We ran r²SCAN on rhombohedral Os4MgSc5 (space group R-3m) and found that its magnetization M is 0.0 μ_B/atom.
When tetragonal OsMgSr2O6 (space group I4/m) is calculated with r²SCAN, the magnetization M is 0.2 μ_B/atom.
We ran r²SCAN on cubic WTa3 (space group Pm-3n) and found that its magnetization M is 0.0 μ_B/atom.
When monoclinic Ta2Ti2O9 (space group C2/m) is calculated with r²SCAN, the magnetization M is 0.0 μ_B/atom.
We ran r²SCAN on rhombohedral MgCuLuTe3 (space group R3m) and found that its magnetization M is 0.0 μ_B/atom.
When triclinic V4Hf3O16 (space group P-1) is calculated with r2SCAN+U, the magnetization M is 0.0 μ_B/atom.
We ran r²SCAN on orthorhombic Ru2BaO4 (space group Pmmn) (remark: the magnetic order is undecided) and found that its magnetization M is 0.0 μ_B/atom.
We ran r²SCAN on monoclinic V4CsS8 (space group C2) and found that its magnetization M is 0.0 μ_B/atom.
When AgAlTe3 (space group Pnma) is calculated with r²SCAN, the magnetization M is 0.0 μ_B/atom.
When monoclinic Mo3CdY4O16 (space group P2/c) is calculated with r²SCAN, the magnetization M is 0.0 μ_B/atom.
We ran r2SCAN+rVV10 on La2Bi (space group I4/mmm) (remark: the magnetic order is undecided) and found that its magnetization M is 0.3 μ_B/atom.
When orthorhombic NiCoB2 (space group Amm2) is calculated with r²SCAN, the magnetization M is 0.0 μ_B/atom.